crystal; space group; system; theory; remark; result
Ta2Mo2O11; R-3m; -; DD-RSH-CAM with spin-orbit coupling; -; calculated band-gap energy 5.37 eV
Pd5Ag2Sn; I4/mmm; (114) surface plane; r²SCAN; -; "energy of adsorption of OH (r²SCAN meta-GGA) 0.39 eV; energy of adsorption of OOH (r²SCAN meta-GGA) 3.80 eV; r2SCAN adsorption energy difference (OH minus OOH) -3.41 eV"
Ag3SnTe3; R-3; -; r²SCAN; -; formation energy -0.12 eV atom⁻¹
ZnNi2S4; Fd-3m; -; HSE06; -; calculated band-gap energy 0.00 eV
Hf3SnO8; P-1; -; r2SCAN+rVV10; -; "shear modulus 80 GPa; E-modulus 212 GPa"
Sr2TiRuO6; C2/m; -; r²SCAN; -; average volume per atom 12.0 Å³/atom
Cu3BSe4; I-42m; (111) surface plane; r²SCAN; -; γ_surf 0.48 J/m2
Sc3GeSe2; Immm; (010) surface plane; RPBE; on (010), next to Ge and Sc; "DFT-RPBE H2 dissociation barrier starting from the gas-phase molecule 0.92 eV; DFT-RPBE transition state energy for dissociative chemisorption of H2 0.92 eV; RPBE dissociative adsorption energy of H2 (adjacent fragments) 0.88 eV"